{"formula": "B2 cesium bromide", "xc": "PET-OMAD-S (machine-learned potential)", "bulk modulus [GPa]": 15, "experimental value": "bulk modulus 15.6 GPa (cubic, single crystal, 298 K, from single-crystal elastic constants)"}
{"formula": "tantalum molybdenum sulfide (TaMoS4)", "sg": "P-6m2", "xc": "optB88-vdW", "density of states within about 0.4 eV of the Fermi level [states/eV per atom]": 0.337}
{"formula": "Cu6Br5Cl", "sg": "P31m", "xc": "DFT-LDA", "bulk modulus [GPa]": 63}
{"formula": "nickel thallium sulfide (Ni2TlS2)", "case": "slab model of the (101) surface, approximately 7 Å thick", "xc": "GGA-PBEsol", "work function [eV]": 4.84}
{"formula": "niobium molybdenum selenide (NbMoSe4)", "sg": "Cm", "case": "atomically thin sheet, 1 ML", "xc": "r²SCAN+rVV10", "density of states within about 0.2 eV of the Fermi level [states/eV per atom]": 0.602}
{"formula": "CuPt-ordered InGaSb2", "sg": "R3m", "xc": "PET-OMat-S+D3(BJ) (machine-learned potential)", "volume [Å³ per atom]": 31.9}
{"formula": "thallium iodide (TlI)", "sg": "I4/mmm", "case": "neutral interstitial Tl, I-rich chemical potentials, 32 atoms per supercell, biaxial ε∥ = +1% in (001)", "xc": "GGA-PBE", "remark": "doubtful", "formation energy [eV]": 2.92}
{"formula": "HfWC", "case": "(11-20) film, about 8 Å thick", "xc": "DFT-LDA", "work function [eV]": 3.79}
{"formula": "Al5PAs4", "sg": "R3m", "xc": "PBE+D3", "hole mass (harmonic mean over directions) [m_e]": 0.256}
{"formula": "SnSi3CGe3", "sg": "Cm", "xc": "PET-OMAD-S (machine-learned potential)", "elastic Debye temperature [K]": 407.5}
{"formula": "vacancy-ordered double perovskite Rb2WCl6", "xc": "MS2", "remark": "doubtful: it includes the strain energy of another functional's geometry", "formation energy [eV per atom]": -1.43, "experimental value": "formation enthalpy -1429 kJ/mol (single crystal, 298 K)"}
{"formula": "zirconium nitride (Zr2N)", "sg": "P42/mnm", "case": "(001) face, 4.9 Å thick layer", "xc": "vdW-DF-cx", "remark": "doubtful: it includes the strain energy of another functional's geometry", "surface energy [J/m²]": 2.50}